{"formula": "Th₃ScAs₄", "sg": "Pm3̄m", "xc": "DFT-PBEsol", "calculated VBM–CBM gap [eV]": 0.00}
{"formula": "MoFe", "sg": "Cmme", "xc": "DFT-PBE", "D(E) averaged from about 0.2 eV below to about 0.2 eV above EF [states/eV per atom]": 0.718, "spin polarization near the Fermi level [%]": 4.45, "maximum site-projected spin moment [μ_B]": 2.391}
{"formula": "LiNbS₃", "sg": "R3c", "case": "(112̄0) surface, film thickness 9.5 Å", "xc": "HSE06@PBE", "CBM depth below vacuum [eV]": 4.65}
{"formula": "NaBiSSe", "sg": "R3m", "case": "(11-20) surface, 4.1 Å film", "xc": "r2SCAN+D4", "valence band maximum below the vacuum level [eV]": 5.02}
{"formula": "hexagonal close-packed Lu", "case": "(0001) surface, film thickness 16.4 Å", "xc": "MS2", "D(E) averaged from about 0.2 eV below to about 0.2 eV above EF [states/eV per atom]": 2.108}
{"formula": "ZrSe₂", "sg": "Pca2₁", "xc": "DFT-PBEsol", "cell length a [Å]": 6.674, "unit-cell parameter b [Å]": 6.336, "unit-cell parameter c [Å]": 6.381}
{"formula": "CaZnCu₄", "sg": "Cmmm", "xc": "DFT-PBEsol", "avg. distance from Cu to its 6 NNs [Å]": 2.497}
{"formula": "NbMo", "sg": "Cmmm", "case": "(100) surface, film thickness 9.7 Å", "xc": "DFT-PBEsol", "vacuum work function [eV]": 3.56}
{"formula": "Zn3Al2S6", "sg": "R3", "xc": "DFT-PBEsol", "heat of formation [eV/atom]": -0.94}
{"formula": "Ga3AlAsP2Sb", "sg": "Pmm2", "xc": "GFN1-xTB (tight binding)", "G_VRH [GPa]": 31.42, "Young's modulus (Voigt–Reuss–Hill average) [GPa]": 81.09, "maximum zone-centre vibrational frequency of the computational cell [1/cm]": 360.9, "mixing energy relative to Ga₃AlAs₃Sb and Ga₃AlP₃Sb in the Pmm2 structure [meV per atom]": -9.262}
{"formula": "3C-SiC", "sg": "F-43m", "case": "(110) surface, 6.2 Å film, hydrogen-capped", "xc": "PBE+D3(BJ)", "valence band maximum below the vacuum level [eV]": 5.17}
{"formula": "K₃Ag₆NbP₂S₁₂", "sg": "I222", "xc": "MACE-MPA-0 (machine-learned potential)", "volume per atom [Å³ per atom]": 24.1}